Calculated properties

Task: estimate the TM result for Li2MgBr2Cl2 [Cmmm, #65].
Answer: mixing enthalpy with respect to Cmmm Li2MgBr4 and Cmmm Li2MgCl4 9.836 meV per atom